We ran DFT-HSE06 on C on O's site next to Ge on Zr's site in monoclinic ZrO2 (space group P21/c) (charge -1, spin 1/2, on the O site with 4 Zr at a mean 2.21 Å, about C1 symmetry, nucleus: Zr with 6 O at 2.02 to 2.34 Å and 1 C at 2.32 Å, 2.32 Å from the atom with the most spin) (remark: this charge is never the stable one; the isotropic part is numerically unsure by about 3 MHz; the isotropic part lacks core polarization) and found that its A(⁹¹Zr) principal value (smallest in magnitude) is -9.05 MHz, its ⁹¹Zr principal hyperfine coupling constant of intermediate magnitude is -11.1 MHz and its ⁹¹Zr hyperfine interaction tensor eigenvalue of greatest magnitude is -21.6 MHz.